{"compound": "m-ZrO2", "system": "v_O-v_O complex, charge -1, spin 1/2, on the O site with 4 Zr at a mean 2.21 Å and the O site with 4 Zr at a mean 2.21 Å, about Ci symmetry, nucleus: Zr with 6 O at 2.05 to 2.29 Å, 3.36 Å from the atom with the most spin, mean of 2 alike", "method": "HSE06 hybrid DFT", "remark": "hardly checked against measurements for such a metal; the orbital term is left out, and may be large; the isotropic part lacks core polarization", "axial ⁹¹Zr hyperfine coupling b (A∥ = a + 2b) [MHz]": -3.22}